a-In–Ga–Zn–O with cation ratio In:Ga:Zn = 5:1:3, In atom (bonded to 6 O; 3.57 Å from the defect) at interstitial H (charge -1; as H on metal; nearest metals In at 2.0 Å, In at 2.0 Å, Zn at 2.6 Å, Zn at 3.0 Å and Ga at 3.2 Å) by HSE06 on r²SCAN geometries (remark: such values missed their lab check, which had only other elements; a learned potential made the glass; usually not the lowest form at this charge; the sign means little, as η is near 1) => ¹¹⁵In quadrupolar coupling constant C_Q 144 MHz
In-Ga-O in the amorphous phase (In:Ga at. ratio 1:1), In atom (bonded to 6 O at 2.12 to 2.36 Å), undefected host, quenched structure no. 6 by LAK on r²SCAN geometries (remark: such values missed their lab check, which had only other elements; a learned potential made the glass) => ¹¹⁵In quadrupolar coupling constant C_Q 232 MHz
In-Ga-O in the amorphous phase (In:Ga at. ratio 1:2), In atom (bonded to 5 O; 2.63 Å from the defect) at interstitial H (charge -1; as a hydroxyl; nearest metals Ga at 2.4 Å, Ga at 2.4 Å, Ga at 2.5 Å, In at 2.6 Å and Ga at 3.1 Å) by r2SCAN (remark: such values missed their lab check, which had only other elements; a learned potential made the glass; metals trap two of the electrons, and in HSE06 such forms are almost never as stable as charge +1; includes a lasting rearrangement of the glass) => ¹¹⁵In quadrupolar coupling constant C_Q 74 MHz, quadrupolar asymmetry 0.37
In-Ga-O in the amorphous phase (In:Ga at. ratio 2:1), In atom (bonded to 6 O; 3.89 Å from the defect) at an O vacancy (charge +2; the missing O was bonded to 2 In and 1 Ga; nearest metals In at 2.2 Å, In at 2.2 Å, Ga at 2.9 Å, In at 3.1 Å and Ga at 3.2 Å) by LAK on r²SCAN geometries (remark: such values missed their lab check, which had only other elements; a learned potential made the glass) => ¹¹⁵In quadrupolar coupling constant C_Q -391 MHz
amorphous In-Ga-Zn oxide (In:Ga:Zn = 1:1:4), In atom (bonded to 5 O; 3.83 Å from the defect) at an O vacancy (charge +2; the missing O was bonded to 1 In and 3 Zn; nearest metals Zn at 1.8 Å, Zn at 2.0 Å, Zn at 2.2 Å, In at 2.4 Å and Ga at 3.5 Å) by r2SCAN (remark: such values missed their lab check, which had only other elements; a learned potential made the glass) => ¹¹⁵In quadrupolar coupling constant C_Q 265 MHz, quadrupolar asymmetry 0.58
a-In–Ga–Zn–O with cation ratio In:Ga:Zn = 2:3:1, In atom (bonded to 5 O; to 6 O without the defect; 2.54 Å from the defect) at an O vacancy holding one H (charge -1; as H on metal; the missing O was bonded to 1 In, 2 Ga and 1 Zn; nearest metals Zn at 1.6 Å, Ga at 2.0 Å, Ga at 2.1 Å, In at 2.5 Å and Ga at 2.9 Å) by LAK on r²SCAN geometries (remark: such values missed their lab check, which had only other elements; a learned potential made the glass; it may ionize in a larger cell; metals trap two of the electrons, and in HSE06 such forms are almost never as stable as charge +1) => ¹¹⁵In quadrupolar coupling constant C_Q 118 MHz
In-Zn-O in the amorphous phase (In:Zn at. ratio 5:1), In atom (with a share of the trapped electrons; neighbours O at 2.02, 2.16 and 2.29 Å; nearest metal In at 2.89 Å; 2.79 Å from the defect) at interstitial H (charge -1; as a hydroxyl; nearest metals Zn at 2.6 Å, In at 2.6 Å, In at 2.7 Å, In at 2.8 Å and In at 2.8 Å) by HSE06 on r²SCAN geometries (remark: such values missed their lab check, which had only other elements; a learned potential made the glass; it may ionize in a larger cell; metals trap two of the electrons, and in HSE06 such forms are almost never as stable as charge +1; includes a lasting rearrangement of the glass) => ¹¹⁵In quadrupolar coupling constant C_Q -447 MHz, quadrupolar asymmetry 0.74
In-Zn-O in the amorphous phase (In:Zn at. ratio 2:1), In atom (neighbours O at 2.05, 2.12, 2.15 and 2.22 Å; H at 1.89 Å; nearest metal In at 3.13 Å; 1.89 Å from the defect) at an O vacancy holding one H (charge +1; as H on metal; the missing O was bonded to 3 In and 1 Zn; nearest metals In at 2.0 Å, Zn at 2.2 Å, In at 2.2 Å, In at 2.7 Å and Zn at 3.3 Å) by HSE06 on r²SCAN geometries (remark: such values missed their lab check, which had only other elements; a learned potential made the glass; the sign means little, as η is near 1) => ¹¹⁵In quadrupolar coupling constant C_Q 159 MHz, quadrupolar asymmetry 0.91
amorphous In-Ga-Zn oxide (In:Ga:Zn = 4:2:3), In atom (bonded to 5 O; 3.74 Å from the defect) at an O vacancy (charge 0; the missing O was bonded to 1 In, 1 Ga and 2 Zn; nearest metals Ga at 1.5 Å, Zn at 1.7 Å, Zn at 2.1 Å, In at 2.4 Å and Zn at 3.4 Å) by HSE06 on r²SCAN geometries (remark: such values missed their lab check, which had only other elements; a learned potential made the glass) => ¹¹⁵In quadrupolar coupling constant C_Q 177 MHz
In-Ga-O in the amorphous phase (In:Ga at. ratio 3:1), In atom (bonded to 6 O; to 5 O without the defect; 3.62 Å from the defect) at an O vacancy with one H 3.2 Å away (charge -1; as H on metal; the missing O was bonded to 4 In; the metals nearest to the vacant site are In at 1.8 Å, In at 1.8 Å, In at 2.4 Å, In at 3.8 Å and In at 3.8 Å) by r2SCAN (remark: such values missed their lab check, which had only other elements; a learned potential made the glass; metals trap two of the electrons, and in HSE06 such forms are almost never as stable as charge +1) => ¹¹⁵In quadrupolar coupling constant C_Q 121 MHz, quadrupolar asymmetry 0.56
a-In–Ga–Zn–O with cation ratio In:Ga:Zn = 3:1:1, In atom (bonded to 6 O; 3.50 Å from the defect) at an O vacancy holding one H (charge +1; as H on metal; the missing O was bonded to 3 In and 1 Zn; nearest metals In at 2.1 Å, In at 2.2 Å, Zn at 2.6 Å, In at 2.7 Å and Zn at 2.9 Å) by LAK on r²SCAN geometries (remark: such values missed their lab check, which had only other elements; a learned potential made the glass) => ¹¹⁵In quadrupolar coupling constant C_Q -119 MHz
a-In–Ga–Zn–O with cation ratio In:Ga:Zn = 4:1:1, In atom (neighbours O at 2.08, 2.12, 2.18, 2.23 and 2.62 Å; H at 1.84 Å; nearest metal In at 2.96 Å; 1.84 Å from the defect) at an O vacancy holding one H (charge +1; as H on metal; the missing O was bonded to 3 In; nearest metals In at 2.1 Å, In at 2.2 Å, In at 2.9 Å, In at 3.7 Å and In at 3.7 Å) by r2SCAN (remark: such values missed their lab check, which had only other elements; a learned potential made the glass) => ¹¹⁵In quadrupolar coupling constant C_Q -228 MHz, quadrupolar asymmetry 0.19
amorphous In2O3, In atom (with a share of the trapped electrons; neighbours O at 2.11, 2.12, 2.15 and 2.35 Å; nearest metal In at 3.05 Å; 4.42 Å from the defect) at interstitial H (charge -1; as a hydroxyl; nearest metals In at 2.6 Å, In at 2.7 Å, In at 2.8 Å, In at 2.8 Å and In at 2.9 Å) by LAK on r²SCAN geometries (remark: such values missed their lab check, which had only other elements; a learned potential made the glass; metals trap two of the electrons, and in HSE06 such forms are almost never as stable as charge +1; includes a lasting rearrangement of the glass) => ¹¹⁵In quadrupolar coupling constant C_Q -224 MHz, quadrupolar asymmetry 0.55
a-In–Ga–Zn–O with cation ratio In:Ga:Zn = 2:1:2, In atom (with a share of the trapped electrons; neighbours O at 2.16, 2.19 and 2.21 Å; nearest metal Zn at 2.59 Å; 1.94 Å from the defect) at an O vacancy with one H 3.5 Å away (charge -1; as H on metal; the missing O was bonded to 1 In, 1 Ga and 1 Zn; the metals nearest to the vacant site are Zn at 1.7 Å, In at 1.9 Å, In at 2.4 Å, Zn at 3.3 Å and In at 3.4 Å) by r2SCAN (remark: such values missed their lab check, which had only other elements; a learned potential made the glass; it may ionize in a larger cell; metals trap two of the electrons, and in HSE06 such forms are almost never as stable as charge +1) => ¹¹⁵In quadrupolar coupling constant C_Q -247 MHz, quadrupolar asymmetry 0.21
amorphous In-Zn oxide (In:Zn = 1:5), In atom (bonded to 5 O; 2.20 Å from the defect) at an O vacancy (charge +2; the missing O was bonded to 2 In and 2 Zn; nearest metals In at 2.2 Å, Zn at 2.2 Å, In at 2.4 Å, Zn at 2.5 Å and Zn at 3.2 Å) by HSE06 on r²SCAN geometries (remark: such values missed their lab check, which had only other elements; a learned potential made the glass; the structure isn't a minimum in HSE06; the sign means little, as η is near 1) => ¹¹⁵In quadrupolar coupling constant C_Q -233 MHz
a-In–Ga–Zn–O with cation ratio In:Ga:Zn = 5:1:6, In atom (bonded to 6 O; 3.77 Å from the defect) at an O vacancy (charge 0; the missing O was bonded to 1 In and 2 Zn; nearest metals In at 1.3 Å, Zn at 1.7 Å, Zn at 2.7 Å, Zn at 2.8 Å and Zn at 3.2 Å) by LAK on r²SCAN geometries (remark: such values missed their lab check, which had only other elements; a learned potential made the glass; includes a lasting rearrangement of the glass) => ¹¹⁵In quadrupolar coupling constant C_Q 123 MHz
a-In–Ga–Zn–O with cation ratio In:Ga:Zn = 10:1:1, In atom (bonded to 5 O; to 6 O without the defect; 3.38 Å from the defect) at an O vacancy holding one H (charge +1; as H on metal; the missing O was bonded to 4 In; nearest metals In at 2.0 Å, In at 2.5 Å, In at 2.6 Å, In at 3.4 Å and In at 4.2 Å) by HSE06 on r²SCAN geometries (remark: such values missed their lab check, which had only other elements; a learned potential made the glass) => ¹¹⁵In quadrupolar coupling constant C_Q 245 MHz
a-In–Ga–Zn–O with cation ratio In:Ga:Zn = 2:1:3, In atom (bonded to 6 O; 3.99 Å from the defect) at interstitial H (charge -1; as H on metal; nearest metals Zn at 1.6 Å, Zn at 1.7 Å, Ga at 2.5 Å, Zn at 2.5 Å and Ga at 3.0 Å) by HSE06 on r²SCAN geometries (remark: such values missed their lab check, which had only other elements; a learned potential made the glass; usually not the lowest form at this charge) => ¹¹⁵In quadrupolar coupling constant C_Q -206 MHz
a-In–Ga–Zn–O with cation ratio In:Ga:Zn = 1:2:1, In atom (bonded to 5 O at 2.06 to 2.39 Å), undefected host, quenched structure no. 6 by LAK on r²SCAN geometries (remark: such values missed their lab check, which had only other elements; a learned potential made the glass) => ¹¹⁵In quadrupolar coupling constant C_Q -320 MHz
amorphous In-Zn oxide (In:Zn = 1:2), In atom (bonded to 5 O and 1 H; to 5 O without the defect; 1.96 Å from the defect) at interstitial H (charge -1; as H on metal; nearest metals Zn at 1.8 Å, In at 2.0 Å, Zn at 2.8 Å, Zn at 3.0 Å and In at 3.0 Å) by LAK on r²SCAN geometries (remark: such values missed their lab check, which had only other elements; a learned potential made the glass; usually not the lowest form at this charge) => ¹¹⁵In quadrupolar coupling constant C_Q -123 MHz
amorphous In-Zn oxide (In:Zn = 1:3), In atom (bonded to 5 O; to 6 O without the defect; 2.57 Å from the defect) at an O vacancy (charge 0; the missing O was bonded to 1 In and 3 Zn; nearest metals Zn at 1.6 Å, Zn at 1.8 Å, Zn at 1.8 Å, In at 2.6 Å and Zn at 3.1 Å) by HSE06 on r²SCAN geometries (remark: such values missed their lab check, which had only other elements; a learned potential made the glass) => ¹¹⁵In quadrupolar coupling constant C_Q 156 MHz
a-In–Ga–Zn–O with cation ratio In:Ga:Zn = 3:2:1, In atom (bonded to 6 O at 2.10 to 2.36 Å), undefected host, quenched structure no. 8 by r²SCAN with semicore states (remark: such values missed their lab check, which had only other elements; a learned potential made the glass) => ¹¹⁵In quadrupolar coupling constant C_Q 260 MHz
amorphous InGaZnO4 of low density (5.53 g/cm³), In atom (bonded to 5 O; 2.97 Å from the defect) at interstitial H (charge +1; as a hydroxyl; nearest metals Ga at 2.3 Å, Zn at 2.3 Å, Zn at 2.7 Å, Ga at 2.8 Å and In at 3.0 Å) by r2SCAN (remark: such values missed their lab check, which had only other elements; a learned potential made the glass) => ¹¹⁵In quadrupolar coupling constant C_Q -50 MHz, quadrupolar asymmetry 0.59
a-In–Ga–Zn–O with cation ratio In:Ga:Zn = 2:1:1, In atom (bonded to 7 O; 3.90 Å from the defect) at an O vacancy holding one H (charge -1; as H on metal; the missing O was bonded to 1 In, 2 Ga and 1 Zn; nearest metals Ga at 1.6 Å, Ga at 1.6 Å, Zn at 2.1 Å, In at 2.1 Å and In at 3.7 Å) by HSE06 on r²SCAN geometries (remark: such values missed their lab check, which had only other elements; a learned potential made the glass; it may ionize in a larger cell; metals trap two of the electrons, and in HSE06 such forms are almost never as stable as charge +1) => ¹¹⁵In quadrupolar coupling constant C_Q -352 MHz